DFT results

At the HSE06 hybrid DFT level, O vacancy with added F near the amorphous HfO2/amorphous InGaZn4O7 interface (d_int = 0.2 Å (in a-HfO2, from interface #1)) (remark: one site in one model; shallow levels aren't counted) shows a stable charge state q for any E_F in the a-InGaZn4O7 gap of 1 e.

According to r2SCAN meta-GGA, the C–C complex (C(O)–C(O)) in monoclinic ZrO2 (lowest-energy configuration for each charge state) (remark: not checked against measurements) has a charge-state transition level (2+/1+) referenced to the VBM of 2.75 eV, a pressure derivative of the (+2/+1) level position above the valence-band maximum of -2 meV/GPa and a pressure coefficient of the depth of the (+2/+1) charge transition level below the conduction band edge of 3 meV/GPa.